DFT results

1. SnSi$_{7}$Ge$_{8}$ (Cm, monoclinic), -2.4% biaxial strain parallel to (100): HSE06@PBE calculated minimum direct band gap 0.903 eV
2. AlInN$_{2}$ (aluminum indium nitride) (P3m1, trigonal), in the AlGaN$_{2}$ lattice: GW (G₀W₀@PBE) calculated minimum direct band gap 2.708 eV; vs experimental value: Al0.5In0.5N (alloy, wurtzite, P63mc): optical gap = 2.56 eV (film, sputtered on sapphire, degenerate n-type 10^20-10^21 cm-3, Burstein-Moss shifted)
3. rock salt NaCl (Fm-3m, cubic): HSE06@PBE calculated minimum direct band gap 6.247 eV; vs experimental value: band gap = 8.8 eV (cubic)
4. Li$_{3}$SrGaTe$_{4}$ (lithium strontium gallium telluride) (P-43m, cubic): GW (G₀W₀@PBE) calculated minimum direct band gap 1.833 eV
5. W4S3Se5 (P3m1), -2% biaxial strain in the (0001) plane: HSE06@PBE calculated minimum direct band gap 1.749 eV
6. InScO3 (P63/mmc), +1% biaxial strain in the (0001) plane: WC calculated minimum direct band gap 2.168 eV
7. cubic barium metatitanate (Pm-3m, cubic), under biaxial strain of +3% in the (110) plane, other dimensions fixed: GW (G₀W₀@PBE) calculated minimum direct band gap 2.834 eV; vs experimental value: unstrained BaTiO3 (Pm-3m): band gap = 3.41 eV (thermal gap from high-temperature equilibrium conductivity (above 600 C), conductivity minimum vs PO2)
8. galena (lead monosulfide): PBEsol+SOC (remark: doubtful: the gap is so narrow that the bands may be crossed or inverted) calculated minimum direct band gap 0.122 eV; vs experimental value: smallest direct gap = 0.41 eV (rocksalt, 300 K)
9. thortveitite-type indium digermanate (C2/m, monoclinic): HSE06@PBE calculated minimum direct band gap 3.779 eV; vs experimental value: band gap = 4.43 eV
10. Al$_{4}$PAsSb$_{2}$ (Cm, monoclinic), +2% biaxial strain parallel to (100): r²SCAN calculated minimum direct band gap 0.742 eV
11. wurtzite magnesium monoxide (P6$_{3}$mc, hexagonal), +3% biaxial strain parallel to (11-20): PBE0@PBE calculated minimum direct band gap 5.705 eV; vs experimental value: unstrained MgO (rock-salt, Fm-3m): band gap = 8.0 eV (approximate value)
12. caesium hexafluorobismuthate (R-3, rhombohedral), +0.5% biaxial strain parallel to (0001): HSE06@PBE calculated minimum direct band gap 5.073 eV
13. WSTe (R3m, rhombohedral): optB88-vdW calculated minimum direct band gap 1.456 eV
14. calomel (mercury monochloride): HSE calculated minimum direct band gap 3.906 eV
15. CsRbNiF$_{6}$ (cesium rubidium nickel fluoride) (F-43m, cubic): GGA-PBEsol calculated minimum direct band gap 1.846 eV
16. Mg3Al2N4 (C2/c): HSE06@PBE calculated minimum direct band gap 3.902 eV